First-principles data

Ag1 Co1 Cu4 (space group P4mm), (110) facet, 7.3 Å thick film / HISS (remark: doubtful: it includes the strain energy of another functional's geometry) / surface energy 1.09 J/m²
Br2 H1 K1 (space group I4/mcm), Se substitutional on Br (Se_Br), 1-in-16 replacement / DFT (PBEsol) (remark: doubtful: two programs disagree under PBEsol) / largest spin moment on one atom 0.133 μB
Ti3GaCN (space group P-3m1) / HSE06 hybrid DFT / density of states within about 0.4 eV of the Fermi level 0.328 states/eV per atom
Fe5Pt4Pd (space group P2/m), Cr substituting for Fe (next to 4 Fe, 2 Pd and 6 Pt), 1 in 20 / r2SCAN meta-GGA / density of states within about 0.4 eV of the Fermi level 0.616 states/eV per atom / spin polarisation near the Fermi level -45.27 % / net spin moment of the cell 71.82 μB / largest spin moment on one atom 3.403 μB
S3 Sc2 Zr1 (space group P63/mmc), neutral Sc self-interstitial (Sc_i), 36-atom simulation cell, with respect to the elemental phases / PET-OMat-S (machine-learned potential) / defect formation energy 3.27 eV
C1 Fe2 Ru1 Sc1 (space group P4/mmm) / HSE06 hybrid DFT / density of states within about 0.4 eV of the Fermi level 0.357 states/eV per atom / spin polarisation near the Fermi level -21.17 % / largest spin moment on one atom 2.424 μB
Au2 Cu1 In2 Sn1 (space group P-4m2), Pt substitutional on Cu (Pt_Cu), 1-in-4 replacement / r2SCAN meta-GGA / substitution energy -0.36 eV
LiAuP2 (space group Cc) / r2SCAN meta-GGA / lattice constant a 6.394 Å / lattice constant b 9.738 Å / lattice constant c 5.435 Å